Calculations on Ga single atom on defective free-standing graphene with one C vacancy with HSE06+rVV10 on r²SCAN+rVV10 geometries (remark: the same calculation in r2SCAN+rVV10 missed its lab check) yield a binding energy (at its deepest site, against the free atom, positive if bound) of 4.66 eV, an energy relative to the free atom (at the transition state for passing through) of -3.36 eV, an energy relative to an adatom on the pristine sheet (at its deepest site) of -3.66 eV and an energy relative to an adatom on the pristine sheet (at the transition state for passing through) of -2.36 eV.
With HSE06 ΔSCF on r²SCAN+rVV10 geometries, we obtain for a Sc atom (bonded to 15 C) of gaseous tris(methylcyclopentadienyl)scandium (Sc(MeCp)3) (molecule in vacuo) (remark: its lab check passed, but lacked some of these elements; its calibration, in a metal, may not carry over; less sure for a transition metal in a compound) a core-level Sc 2p3/2 binding energy (from the vacuum level, calibrated to one measured line) of 405.39 eV.
Calculations on substitutional Zn at the Mo site 3.1 Å below the Si-terminated (112) surface of tetragonal MoSi2 with BEEF-vdW on rescaled rev-vdW-DF2 geometries (remark: the same calculation in rev-vdW-DF2 missed its lab check on pure metals) yield a substitution energy (Zn taken from solid Zn, Mo returned to solid Mo) of 3.04 eV and a segregation energy (from the like site 5.0 Å deep, negative if this site is favored) of -0.43 eV.
Calculations on the reaction Ge2H6 → GeH3* + GeH3* (opening one of the surface's Si-Ge bonds) on (2×1)-reconstructed Si0.5Ge0.5(100) with each dimer atom capped by one H (supercell area of 1.22 nm²) with rev-vdW-DF2//r²SCAN+rVV10 (remark: r2SCAN+rVV10 missed its lab check on barriers; a lower path may exist; one random arrangement of the alloy) yield an activation barrier (from the adsorbed state) of 2.23 eV and a transition-state energy (relative to the separated reactants) of 1.89 eV.
With harmonic transition-state theory on r²SCAN+rVV10//rev-vdW-DF2, we obtain for breakdown of CCCCC already adsorbed on Ni/Si-terminated NiSi(111) into CCC* and C2* (remark: the same calculation in rev-vdW-DF2 missed its lab check on barriers; the surface itself rearranges) a log10 of the forward rate constant in s⁻¹ (200 °C) of 2.6, a log10 of the forward rate constant in s⁻¹ (300 °C) of 4.5 and a log10 of the forward rate constant in s⁻¹ (400 °C) of 5.9.
Calculations on a Zn atom (neighbours O at 1.91, 1.91 and 2.08 Å; H at 1.68 Å; nearest metal Ga at 3.12 Å; 1.68 Å from the defect) at interstitial H (charge -1; as H on metal; nearest metals Zn at 1.7 Å, In at 1.9 Å, In at 3.4 Å, Zn at 3.5 Å and Ga at 3.5 Å) in low-density a-InGaZnO4 model with ρ = 4.75 g·cm⁻³ with HSE06 ΔSCF on r²SCAN geometries (remark: not checked against measurements; a learned potential made the glass; usually not the lowest form at this charge; includes a lasting rearrangement of the glass; without the cell's charged background, about 0.2 eV higher per unit of positive charge) yield a core-level Zn 2p binding-energy shift (relative to its element's mean in the defect-free film) of -0.68 eV.
With HSE06, we obtain for wurtzite AlN with 16.7% In on the cation sublattice, the In atoms occupying only every other basal plane (Al40In8N48 supercell, zero stress) a longitudinal sound speed along c at open circuit of 9.65 km/s.
With rev-vdW-DF2 on r²SCAN+rVV10 geometries, we obtain for single Rh atom on free-standing ML 1T-HfS2 with a top-bottom S vacancy pair at the shortest possible separation (remark: not checked against measurements; leaving the opening costs more) a barrier to pass through the sheet from where it lands of 1.49 eV.
Calculations on RuOI2⁻(g) → RuOI⁻(g) + I(g) with ωB97M-V//ωB97X-D3(BJ) (remark: not checked against measurements; unsure, as CCSD(T) disagrees) yield a dissociation energy at 0 K of 2.90 eV.
Calculations on an oxygen interstitial in 4H-silicon carbide (P63mc) with r²SCAN with HSE06 band edges (remark: a lower state may be missing; the host's gap may be too narrow) yield a transition level above valence band (0/-2) of 2.48 eV and a transition level below conduction band (0/-2) of 0.66 eV.
With harmonic transition-state theory on rev-vdW-DF2, we obtain for the surface reaction CH2CC(ads) + O(ads) → CHCC(ads) + OH(ads) on Mo(321) (remark: this method missed its lab check on barriers) a log10 of the forward rate constant in s⁻¹ (200 °C, per site at unit coverages) of -1.1, a log10 of the forward rate constant in s⁻¹ (300 °C, per site at unit coverages) of 1.4, a log10 of the forward rate constant in s⁻¹ (400 °C, per site at unit coverages) of 3.1 and a log10 of the backward rate constant in s⁻¹ (300 °C, per site at unit coverages) of 3.2.
Calculations on the reaction O-Hf(C5H5)(NMe2)2* → O-HfH(C5H5)(NMe2)* + MeN=CH2 (β-hydride elimination; following O-H* + HfCp(NMe2)3 → O-Hf(C5H5)(NMe2)2* + HNMe2; the grafted Hf is bonded to one O of the surface) on α-cristobalite SiO2(101) with 4.9 single silanols per nm² (1.63 nm² cell) with RPBE//r²SCAN+rVV10 (remark: not checked against measurements) yield a reaction energy (to the separated products) of 1.43 eV, a reaction energy (to the separated products, at the best site found) of 1.40 eV, a reaction energy (to the adsorbed products, before desorption) of 1.26 eV and a desorption energy of the gaseous product of 0.17 eV.
With PBE0-D3(BJ) on r²SCAN+rVV10 geometries, we obtain for the reaction Si-H + HF → Si-F + H2 of one molecule with one Si-H bond in hydrogenated amorphous silicon carbide (SiC:H) with 42% H (modelled as Si40C44H60) (at one 1.49 Å bond picked for a low transition state, with the attacked Si bonded to H at 1.49, C at 1.85, C at 1.93 and C at 1.97 Å, and the leaving H to 1 Si) (remark: the same calculation in r2SCAN+rVV10 missed its lab check on reaction energies; the glass is a bond-switching model) a reaction energy (from the free gas and the empty glass, with the by-product removed to the gas, negative if favourable) of -1.19 eV.
With r²SCAN+rVV10, we obtain for the ligand transfer F* + Al(CH3)3 → CH3* + AlF(CH3)2, which hands CH3 to a top Hf atom (originally bonded to 5 F and 3 O) on fluorinated monoclinic HfO2(-111), with 18.3 F per nm² (1.31 nm² cell) (remark: the starting site has a lower form; the surface is metastable, as it has a lower form) a zero-point correction to the activation barrier (from the adsorbed state) of 0.04 eV, a zero-point correction to the transition-state energy (relative to the separated reactants) of 0.09 eV, a zero-point correction to the adsorption energy before reaction of 0.04 eV and a zero-point correction to the reaction energy (from the separated reactants to the separated products) of 0.02 eV.
Calculations on absorbed moisture (a single H2O, molecular or as two -OH groups) in amorphous indium-gallium-zinc oxide with a metal atom ratio of 1:3:6 (at a site beside a void where it rests at charge 0 as two hydroxyls, with O bonded to Zn at 1.96 Å, Zn at 2.01 Å, Zn at 2.08 Å, and O bonded to Zn at 1.96 Å, Zn at 1.97 Å, Fermi level at the conduction band minimum, against water vapour) with HSE06 (remark: a learned potential made the glass; not checked against measurements, and a related check on crystals missed; without dispersion; one site in one model) yield a formation energy (charge 0) of -1.25 eV.
With binary-encounter-Bethe (BEB) theory on Hartree-Fock orbitals with an ωB97M-V threshold, we obtain for gaseous Ir(SiH3)(CO)2 (name: dicarbonyl(silyl)iridium) (remark: not checked against measurements; Hartree-Fock's electronic state may differ from DFT's) a total electron-impact ionization cross section at 10 eV of 0.277 Å², a total electron-impact ionization cross section at 12 eV of 1.03 Å², a total electron-impact ionization cross section at 15 eV of 2.82 Å², a total electron-impact ionization cross section at 20 eV of 5.81 Å², a total electron-impact ionization cross section at 30 eV of 10.6 Å² and a total electron-impact ionization cross section at 50 eV of 14.5 Å².
With B2GP-PLYP-D3(BJ)//ωB97X-D3(BJ), we obtain for gaseous Ga(tBu)2 (name: bis(tert-butyl)gallium) (remark: not checked against measurements) a vertical ionization energy of 6.33 eV, an adiabatic ionization energy of 5.51 eV, a vertical electron affinity of 0.72 eV, an adiabatic electron affinity of 1.13 eV and an anion vertical detachment energy of 1.41 eV.
Calculations on F migration by the interstitial mechanism in TaN (P-62m) (on the way F takes a site of N and pushes that atom out, at the highest saddle for diffusion in three dimensions, F next to 4 Ta and 4 N, host N displaced off the lattice sites) with r2SCAN yield a Bader charge of F of -0.84 e and a Bader volume of F of 7.9 Å³.
Calculations on nitrogen-site manganese in AlTiN2 (I41/amd) (ordered alloy) with r2SCAN yield a Bader charge of Mn of -1.51 e, a magnetic moment of Mn of 0.0 μB, a relaxation volume of 12.4 Å³, a shortest Mn-Ti distance of 2.00 Å, a shortest Mn-Al distance of 2.13 Å and a shortest Mn-N distance of 2.15 Å.
Calculations on the reaction B-C + NH3 → B-NH2 + H-C of one molecule with one B-C bond in a-SiBCN (8 at.% H, Si28B24N54C8H10 supercell) (one representative reaction site, r(B–C) = 1.62 Å, first shell of attacked B: 2 N + 1 C, of leaving C: 3 B + 1 Si, at 104°, 113° and 133° from the C–B bond) with transition-state theory on r²SCAN+rVV10 (remark: not checked against measurements; the glass is a bond-switching model; other bonds change too; this glass's gap and easiest reactions may be those of defects; may be several orders of magnitude too high; no tunnelling or back reaction) yield a log10 of the rate per bond in s⁻¹ (in equilibrium with the gas at 1 bar, 25 °C) of -34.1.
With B2GP-PLYP-D3(BJ)//ωB97X-D3(BJ), we obtain for the unimolecular gas-phase decomposition of SiF2(OH) to SiF2 + OH (remark: not checked against measurements) a bond dissociation energy at 0 K of 3.43 eV.
Calculations on the gas-phase protolysis Mo(CH2CHCH2)Cp(CO)2 + HI → MoCpI(CO)2 + CH3CHCH2 with PW6B95-D3(BJ)//ωB97X-D3(BJ) (remark: the same calculation in ωB97M-V missed its lab check on transition metals' reaction enthalpies) yield a reaction enthalpy at 298 K of -6.5 kJ/mol.
Calculations on wurtzite AlN with 8.33% In on the cation sublattice ((0001) film, in-plane biaxial strain -1%, a single quasi-random Al44In4N48 configuration) with LDA (remark: not checked against measurements) yield a lattice constant a of 3.090 Å and a lattice constant c of 5.039 Å.
Calculations on the band of the bend of OH bonded to two Al (the 3rd highest in wavenumber of 3 such; one mode per cell) at the reacting site before the step O-H* + SiCl4 → O-SiCl3* + HCl on hydroxylated alpha-Al2O3 (0001) carrying 15.3 × 10¹⁴ bridging OH/cm² (simulation cell of 1.4 nm²) with rev-vdW-DF2 (remark: not checked against measurements; less sure, as it couples to atoms that were held) yield an infrared intensity (per cell, field normal to the surface) of 5.9 km/mol.
Calculations on an isolated pair of neutral Ca and Ti atoms (lowest electronic state found, head-on collision, by centre-of-mass energy) with scalar-relativistic PBE0 (remark: not checked against measurements) yield a distance of closest approach (at 1 eV) of 2.074 Å, a distance of closest approach (at 3 eV) of 1.801 Å, a distance of closest approach (at 10 eV) of 1.505 Å, a distance of closest approach (at 30 eV) of 1.238 Å, a distance of closest approach (at 100 eV) of 0.943 Å and a distance of closest approach (at 300 eV) of 0.711 Å.
With transition-state theory with Eckart tunneling on ωB97M-V//ωB97X-D3(BJ), we obtain for the gas-phase reaction Al(CH3)3 + SiCl(OSiH3)3 → Al(CH3)2Cl + Si(CH3)(OSiH3)3 (second reactant: a molecular model of a chloride; surface modeled: silica) (remark: not checked against measurements) a log10 of the rate constant in cm³ molecule⁻¹ s⁻¹ (100 °C, high-pressure limit) of -27.6, a log10 of the rate constant in cm³ molecule⁻¹ s⁻¹ (200 °C, high-pressure limit) of -25.3, a log10 of the rate constant in cm³ molecule⁻¹ s⁻¹ (300 °C, high-pressure limit) of -23.7 and a log10 of the rate constant in cm³ molecule⁻¹ s⁻¹ (400 °C, high-pressure limit) of -22.6.
With CCSD(T)//PBE0-D3(BJ), we obtain for the gas-phase reaction [GaH2Me]2 → 2 GaH2Me (remark: not checked against measurements) a dissociation enthalpy at 298 K of 105.4 kJ/mol.
With PBE0-D3(BJ)/SMD//B3LYP-D4, we obtain for the rupture of the Si–N linkage of Si(NH2)3–N(SiH3)2 (a molecular model of silicon nitride) by HF and H3O⁺ acting together in water (1 M pre-complexed etchant, +3 explicit H2O, associative route, alternative to the lowest route found) (remark: this method missed its lab check; ωB97M-V's Si-N barriers are far below those from measured etch rates) a Gibbs energy barrier at 25 °C (largest rise from the reactants or any minimum reached first) of 80.9 kJ/mol.
Calculations on one N atom replacing one O atom in amorphous In-Ga-Zn oxide (In:Ga:Zn atomic ratio 10:1:1) (O site, original bond lengths 1.97 Å (Zn), 2.13 Å (In), 2.15 Å (Ga), 2.21 Å (In)) with DD-PBE0 (remark: a learned potential made the glass; not checked against measurements, and a related check on crystals missed; a single hole may be bound too weakly; one site in one model) yield an effective correlation energy U of 0.31 eV.
Calculations on CCC(C)CCHC(C)O adsorbed on Ru(10-11) with r²SCAN+rVV10//rev-vdW-DF2 (remark: the same calculation in rev-vdW-DF2 missed its lab check) yield a formation energy (against CH4(g), H2O(g) and H2(g)) of 10.68 eV.
With rev-vdW-DF2//r²SCAN+rVV10, we obtain for PCl3 adsorbed on amorphous Si2N2O (1.7 NH2/nm², 3.4 OH/nm², 3.4 NH/nm²) (supercell area of 1.18 nm²) (remark: not checked against measurements; one patch of a glass that a learned potential made; the slab has a lower form) a molecular adsorption energy (negative if bound) of -0.51 eV.
With LC-ωPBE-D3(BJ)/SMD//B3LYP-D4, we obtain for the Si-O bond-breaking step in the wet etch of Si(OSiH3)2(CH3)-OSiH3 (cluster model of an organosilicate low-k dielectric) by aqueous OH⁻ with N(CH3)4⁺ (reactants plus 3 explicit H2O, preformed etchant complex conc. 1 M, associative mechanism) (remark: this method missed its lab check) a Gibbs energy barrier at 25 °C (largest rise from the reactants or any minimum reached first) of 58.6 kJ/mol and a log10 of the Eyring rate per bond in s⁻¹ (25 °C, 1 mol/L of preassociated etchant) of 2.5.